First-principles data

r2SCAN run on GaHg3Ba2 (Pmm2), lattice fixed to that of Ba2Ag3Ga (remark: doubtful) finished: N(E) within ~0.2 eV of EF = 0.685 states/eV per atom